hexagonal Na3Sr3SbP2 (P-62m, No. 189) by r²SCAN+rVV10 => average volume per atom 26.9 Å3/atom
La3Ag3Al8 (Immm) by r2SCAN => average volume per atom 21.1 Å3/atom
orthorhombic La2Ga2Ge (Cmcm, No. 63) by r2SCAN => average volume per atom 25.0 Å3/atom
CaPdP (P-6m2) by r2SCAN => average volume per atom 19.8 Å3/atom